{"formula": "argutite (germania)", "case": "Cd_Ge, charge 0, spin 1, about D2h symmetry, nucleus: O with 2 Ge at 1.84 Å and 1 Cd at 2.04 Å, 2.04 Å from the atom with the most spin, mean of 2 alike", "xc": "HSE06", "principal component of A(¹⁷O) with the smallest absolute value [MHz]": -13.4, "principal component of A(¹⁷O) with the second-largest magnitude [MHz]": -14.1, "¹⁷O HFC principal value Aii (greatest in magnitude) [MHz]": -67.2, "core contribution to the ¹⁷O Fermi contact term [MHz]": 14.7}